Calculated properties

Crystal & Case & Theory & Remark & Initial-state O 1s binding-energy shift (relative to its element's mean in the defect-free film) [eV] & Initial-state O 1s binding-energy shift (relative to the same atom without the defect) [eV] \\
\hline
a-InGaZnO₄ (cooling rate 270 K/ps) & O atom (bonded to 3 In and 1 Zn; 3.87 Å from the defect) at interstitial H (charge -1; as a hydroxyl; nearest metals Zn at 2.2 Å, Zn at 2.3 Å, In at 2.5 Å, In at 2.6 Å and In at 2.7 Å) & DFT (r2SCAN) & not checked against measurements; a learned potential made the glass; metals trap two of the electrons, and in HSE06 such forms are almost never as stable as charge +1; includes a lasting rearrangement of the glass; without the cell's charged background, about 0.2 eV higher per unit of positive charge; with the core hole its sign may differ & -0.04 & -0.33 \\